DFT results

a single N adatom on monolayer MoTe2; r2SCAN+rVV10 (remark: the adatom is metastable, as it's lower once it enters or rearranges the surface); shortest interatomic distance to Mo at the equilibrium adsorption site (lowest in energy): 2.09 Å; vertical adatom height in the most favourable adsorption site, referenced to the clean surface's outermost atom: -1.79 Å; Bader charge at the lowest-energy site: -1.12 e; adatom spin moment magnitude (Hirshfeld) at the preferred adsorption site: 0.57 μ_B
isolated Pt adatom on Mo(110) under 1.5% biaxial compressive strain; r2SCAN+rVV10; closest Mo separation at the diffusion saddle point (lowest-barrier hop): 2.47 Å; Δz from the clean surface's topmost atom, at the saddle point of the hop with the lowest activation energy: 2.00 Å; net atomic charge from Bader analysis at the saddle of the easiest hop: -0.77 e; magnitude of the adatom's Hirshfeld magnetic moment (spin only) at the easiest hop's transition state: 0.00 μ_B
lone niobium adatom on otherwise adsorbate-free β-Mo₂N(001); rev-vdW-DF2; closest Mo separation at the diffusion saddle point (lowest-barrier hop): 2.32 Å; Δz from the clean surface's topmost atom, at the saddle point of the hop with the lowest activation energy: 1.46 Å; net atomic charge from Bader analysis at the saddle of the easiest hop: 0.47 e; magnitude of the adatom's Hirshfeld magnetic moment (spin only) at the easiest hop's transition state: 0.00 μ_B